First-principles data

## surface reaction ScI₃(ads) + AlH₂(ads) → AlH₂I(ads) + ScI₂(ads) on Al/Sc-terminated Al₃Sc(111)
rev-vdW-DF2 results
length of the breaking Sc-I bond in the transition state: 4.64 Å
I···Al distance in the TS geometry (bond making): 2.54 Å
ν‡ (magnitude of the imaginary frequency, fixed slab): 43 cm-1
net QTAIM charge on the adsorbate in the transition state: -0.35 e
change in forward activation energy on including zero-point energy: -0.01 eV